Computed values

crystal, symmetry, system, functional, result
beta-Ga2O3, "C2/m, no. 12", "Na on the Ga site, charge -1, spin 1/2, on the Ga site with 6 O at a mean 2.00 Å, about C1 symmetry, nucleus: Na with 6 O at 2.11 to 2.28 Å, part of the defect, 2.28 Å from the atom with the most spin", DFT-HSE06, CQ(²³Na) 4.25 MHz; asymmetry of the EFG tensor 0.73; Voronoi atomic spin population ρ 0.003 electrons; PAW-sphere p spin population of the atom 0.001 electrons
α-GaN, -, "Na on the Ga site, charge -1, spin 1/2, about Cs symmetry, nucleus: Na with 4 N at 2.19 to 2.26 Å, part of the defect, 2.26 Å from the atom with the most spin", PBEsol on HSE06 geometries, CQ(²³Na) 4.03 MHz; Voronoi atomic spin population ρ 0.020 electrons